Task: estimate the transition-state theory on rev-vdW-DF2//r2SCAN+rVV10 result for the reaction Mo(PhEt)2 → Mo(PhEt)* + PhEt* (Mo(PhEt)2 = bis(ethylbenzene)molybdenum) at a full inhibitor layer of pyridine (bound by pyridine → C5H4N* + ½ H2; 4.6 per nm²) on bare Mo(110) (1.54 nm² cell, gas at 10 Pa) (remark: not checked against measurements; a structure isn't fully relaxed; a surface atom is drawn up, over an unknown barrier; from a constrained structure, not a true saddle; the final products' energy is unknown; with estimated vibrations).
Answer: log10 of the net rate per site in s⁻¹, ignoring competing reactions (150 °C) -75.6, log10 of the net rate per site in s⁻¹, ignoring competing reactions (250 °C) -61.3 and log10 of the net rate per site in s⁻¹, ignoring competing reactions (350 °C) -51.6

Q: What does ωB97M(2)//PBE0-D3(BJ) give for gaseous ZrI2 (remark: a ground state's spin is unsure)?
A: The energy of the broken-symmetry singlet relative to the triplet is 14.6 kJ/mol.

Q: What does B2GP-PLYP-D3(BJ)//ωB97X-D3(BJ) give for the gas-phase dissociation AsH(NH2) → AsH + NH2 (remark: not checked against measurements)?
A: The bond dissociation energy at 0 K is 2.71 eV.

Task: estimate the r²SCAN result for the Sn_Ga–V_Ga pair in zinc-blende gallium arsenide (q = -2).
Answer: Bader charge of As (one atom 1.3 Å from the defect's centre) -0.45 e, Bader charge of As (mean over 2 atoms 2.9 Å from the defect's centre) -0.52 e, Bader charge of As (mean over 2 atoms 3.3 Å from the defect's centre) -0.68 e, Bader charge of Ga (mean over 2 atoms 3.4 Å from the defect's centre) 0.62 e, Bader charge of Ga (one atom 3.5 Å from the defect's centre) 0.63 e and Bader charge of As (one atom 3.9 Å from the defect's centre) -0.53 e

Task: estimate the B3LYP-D4/C-PCM result for the third activated complex formed as HF breaks the Si–N bond of Si(NHSiH3)(NH2)2-NHSiH3 (a cluster mimicking silicon nitride) in aqueous solution (3 further explicit waters, etchant at 1 mol/L, associative path; at this point: H transfer).
Answer: Si-N distance (bond to the leaving group) 2.011 Å and magnitude of the imaginary frequency 355 cm-1

Task: estimate the PBEsol result for cubic BaCd (space group Pm-3m) (structure optimized with r2SCAN).
Answer: product ρλ of resistivity and mean free path (constant mean free path) 16.2 ×10⁻¹⁶ Ω m²

Q: What does ωB97M-V//ωB97X-D3(BJ) give for the gas-phase dissociative ionization e⁻ + Mo(NtBu)Cl2 → Mo(NtBu)Cl⁺ + Cl + 2 e⁻ (remark: not checked against measurements)?
A: The thermochemical threshold energy at 0 K is 11.56 eV.

Task: estimate the ωB97X-D3(BJ) result for gaseous AlMe(iPr) (name: isopropyl(methyl)aluminium).
Answer: Hirshfeld charge on the Al atom 0.36 e, Hirshfeld charge on the methyl ligand -0.19 e, Hirshfeld charge on the isopropyl ligand -0.17 e, Hirshfeld spin population on the Al atom 0.77, Hirshfeld spin population on the methyl ligand 0.10 and Hirshfeld spin population on the isopropyl ligand 0.13

Task: estimate the HSE06 result for a single F-for-O substitution in an amorphous oxide with cation composition In:Ga:Zn = 2:1:3 (O site, original bond lengths 1.89 Å (Zn), 2.05 Å (In), 2.12 Å (In), Fermi energy at the CBM, relative to ½F2 and ½O2) (remark: a learned potential made the glass; not checked against measurements; one site in one model; includes a lasting rearrangement of the glass).
Answer: formation energy (charge -1) 0.36 eV

Task: estimate the r2SCAN+rVV10 result for Sb single atom on pristine 1T-phase PtS2 monolayer, free-standing (remark: not checked against measurements).
Answer: barrier to pass through the sheet from where it lands 3.01 eV

Q: What does HISS give for near-interface Si dangling bond (back bonds: 2 Si, 1 O) in a HfO2/SiO2/Si(001) stack (0.5 Å into the Si from interface 4, the lower (001) face of Si against SiO2, total charge -1, reaction: Si-H + H in a bond of the channel → bare Si + H2) (remark: one path at one site in one model; the bonds that change differ from those named; the products have a lower arrangement; the same calculation in HSE06 missed its lab check)?
A: The energy of the final state relative to the neutral dangling bond alone, H2 in the gas and an electron at the conduction edge of Si is 0.11 eV.

Q: What does transition-state theory on HSE06-D3(BJ)//r2SCAN+rVV10 give for the reaction MoCl5 → MoCl4* + Cl* at a full inhibitor layer of 3-hexyne (bound by hexyne + H* → C6H11*; 2.5 per nm²) on amorphous HfO2 film surface with an areal OH density of 6.7/nm² (1.19 nm² periodic slab, gas held at 10 Pa) (remark: not checked against measurements; an unconfirmed saddle; in the adsorbed product the ligand only bridges to the surface; includes a rearrangement of the surface; one patch of a glass that a learned potential made; the adsorbed precursor is ionized, so this holds only at about one per cell; the product can fall back, so it assumes a further step that takes 1 s; with estimated vibrations)?
A: The log10 of the net rate per site in s⁻¹, ignoring competing reactions (250 °C) is 0.4, the log10 of the net rate per site in s⁻¹, ignoring competing reactions (400 °C) is 0.0 and the log10 of the net rate per site in s⁻¹, ignoring competing reactions (550 °C) is -2.0.

Q: What does HSE06 + Boltzmann transport with a constant relaxation time give for MgCu2-type ScNi2 (structure optimized with r2SCAN) (remark: the same calculation in r2SCAN missed its lab check on Hall coefficients for a constant mean free path)?
A: The ordinary weak-field Hall coefficient at 295 K (negative if electron-like) is 1.95 ×10⁻¹⁰ m³/C.

Task: estimate the r²SCAN result for Ca-doped wurtzite ZnO with Ca on 8.33% of cation sites ((0001) thin film under +3% biaxial strain, one quasirandom Zn44Ca4O48 supercell) (remark: not checked against measurements).
Answer: lattice constant a 3.380 Å and lattice constant c 5.028 Å

Task: estimate the r2SCAN+rVV10 result for vacancy-compensated Al-doped ZrO2 (monoclinic, P21/c) with 6.25% Al on cation sites and 1.56% vacancies on O sites (zero external stress, random alloy modelled by one Zr30Al2O63 SQS).
Answer: mean static permittivity (at fixed strain) 19.0, lowest principal static permittivity (at fixed strain) 16.0, middle principal static permittivity (at fixed strain) 19.5 and highest principal static permittivity (at fixed strain) 21.5

Task: estimate the r2SCAN+rVV10 result for HfF4 on TiN(111) with θ(O) = 1 ML in the next N lattice positions and θ(H) = 1/3 ML on top of the O (associative (non-dissociative) adsorption at 1.08 nm⁻²) (remark: not checked against measurements; an idealized termination).
Answer: adsorption energy (negative if bound) -1.88 eV

Task: estimate the r2SCAN+rVV10 result for the reaction Cl* + H* → HCl(g) (recombinative desorption) at neighbouring atoms of two dimers in one row (Si-Cl and Si-H) on otherwise H-covered Si0.75Ge0.25(001)-2×1, strained to the lattice of Si (−1.0%) (2.36 nm² cell) (remark: one random arrangement of the alloy).
Answer: zero-point correction to the reaction energy (to the separated products) -0.08 eV

Task: estimate the r2SCAN+rVV10 result for the reaction O-H* + MoCl5 → O-MoCl4* + HCl at a full inhibitor layer of 1,2,4-triazole (bound by triazole + OH* → C2H2N3* + H2O; 3.4 per nm²) on amorphous SiO2 film surface with an areal OH density of 4.1/nm² (lateral cell area: 1.45 nm²) (remark: one patch of a glass that a learned potential made; the slab has a lower form).
Answer: Bader charge of the reacting O atom at the transition state -1.45 e, Bader charge of the reacting H atom at the transition state 0.53 e, Bader charge of the reacting Mo atom at the transition state 2.14 e and Bader charge of the reacting Cl atom at the transition state -0.54 e

Q: What does HSE06-D3//r2SCAN+rVV10 give for SiH3(NMe2) adsorbed on Si(100)-(2×1), with one Cl on each dimer atom (coverage 0.85 per nm², intact) (remark: not checked against measurements)?
A: The adsorption energy (negative if bound) is -0.35 eV.

Q: What does r2SCAN on r2SCAN+rVV10 geometries give for the reaction Si-N + NH3 → Si-NH2 + H-N of one molecule with one Si-N bond in silicon-rich amorphous SiN:H containing 13 at.% hydrogen (modeled as Si52N56H16) (one representative scissile bond of 1.71 Å making angles of 115° and 118° at N, first shells: 1 H and 3 N around the attacked Si, 3 Si around the leaving N) (remark: the same calculation in r2SCAN+rVV10 missed its lab check on reaction energies; the glass is a bond-switching model; other bonds change too; the attacked bond doesn't fully break; includes a lasting rearrangement of the glass)?
A: The reaction energy (from the free gas and the empty glass, negative if favourable) is 1.85 eV.

Task: estimate the r²SCAN result for an In atom (neighbours O at 2.09, 2.09, 2.10 and 2.14 Å; nearest metal In at 3.01 Å; 2.12 Å from the defect) at an O vacancy (charge +1; the missing O was bonded to 4 In; nearest metals In at 1.9 Å, In at 2.1 Å, In at 2.1 Å, In at 2.5 Å and Zn at 3.2 Å) in amorphous indium gallium zinc oxide with an atomic ratio of In:Ga:Zn = 5:1:3 (remark: a learned potential made the glass; the structure isn't a minimum in HSE06; it may ionize in a larger cell; this form is never the stable one in HSE06).
Answer: net s spin on the atom (in its PAW sphere) 0.019 electrons, net p spin on the atom (in its PAW sphere) 0.022 electrons and net d spin on the atom (in its PAW sphere) 0.010 electrons

Q: What does PBEsol on r2SCAN geometries give for the γ-line for a rigid shift of 1/3[-1-123] on the (11-22) plane of hexagonal zinc (space group P63/mmc) (remark: not checked against measurements)?
A: The unstable stacking fault energy (relaxed only along the normal) is 645 mJ/m².

Q: What does DD-RSH-CAM give for Au_Si in sinoite (disilicon dinitride oxide)?
A: The zero phonon line (hole capture at charge -2) is 4.09 eV, the relaxation energy (hole capture at charge -2) is 0.74 eV, the mean phonon energy (hole capture at charge -2) is 97 meV, the lower bound on the Huang Rhys factor (hole capture at charge -2) is 7.6, the classical barrier to nonradiative capture (hole capture at charge -2) is 3.81 eV and the emission peak if radiative (hole capture at charge -2) is 3.35 eV.

Task: estimate the CCSD(T) with measured sublimation enthalpies and rev-vdW-DF2's formation energy of the solid result for the reaction 7/2 [AlH(CH3)2]2(g) + TiF4(g) → TiAl2(s) + 4 Al(CH3)2F(g) + AlH2(CH3)(g) + 5 CH4(g).
Answer: reaction enthalpy at 298 K -1.96 eV